Calculated properties

crystal & space group & system & functional & remark & result \\
\hline
cubic SnK$_{4}$Te$_{4}$ & P$\bar{4}$3m, no. 215 & Te-site As (As$_{Te}$), 25% As & r2SCAN0 & doubtful & theoretical maximum bandgap in the neighbourhood of the Fermi energy 0.792 eV \\
cubic CrSi (chromium monosilicide) & P2$_{1}$3, no. 198 & (001) facet, 11.4 Å film & PBE+rVV10L & doubtful: it includes the strain energy of another functional's geometry & surface energy γ 2.5 J m⁻² \\